DFT results

| crystal | method | remark | peak energy of the proposed reaction pathway with respect to the separately adsorbed reactants [eV] |
|---|---|---|---|
| reaction CH₃OH* + Cl* → CH₃O* + HCl* on the Mo(111) surface | RPBE//rev-vdW-DF2 | freeing the products takes more than this barrier; a lower minimum lies just before the saddle; no saddle was found on the path; a reactant or product has no intact minimum | 1.18 |